Calculated properties

HfTiO4 (space group Pnc2), neutral Hf vacancy, 24-atom cell by vdW-DF -> cell spin magnetic moment 4 μ_B, maximum site-projected spin moment 0.664 μ_B
tetragonal Pd2Ge (space group I4/mmm), substitutional Bi on the Ge site, 1 in 8 by vdW-DF2 -> density of states within about 0.4 eV of the Fermi energy 0.398 states/eV per atom
tetragonal Al2AuPtCa (space group P4/nmm) by r2SCAN -> lattice parameter along the a axis 4.317 Å, unit-cell parameter c 10.42 Å, density 8.312 g/cm3, average nearest-neighbor distance 2.666 Å, minimum nearest-neighbour distance 2.461 Å
hexagonal RhIrTa (space group P63/mmc), (10-10) slab, 7.6 Å film by r2SCAN -> WF 3.88 eV
Mo4S3Se3Te2 (space group Cm), neutral Mo vacancy (site 1 of 4), 24-atom cell by HSE06+D3(BJ) -> calculated largest spacing between adjacent energy levels near the Fermi level 0.238 eV, calculated energy separation between the highest filled and lowest empty states 0.238 eV
monoclinic NbZrNO3 (space group P21) by MACE-MPA-0 (machine-learned potential) -> ΔH_f -2.59 eV atom⁻¹
Ti5Si4 (space group P41212), Sb substituting for Si (site 2 of 2), 1 in 16 by N12 -> density of states within about 0.4 eV of the Fermi energy 0.654 states/eV per atom
Zr3Pd5 (space group P4/mmm), (110) surface, 12.2 Å film by BEEF-vdW -> density of states within about 0.2 eV of the Fermi energy 0.698 states/eV per atom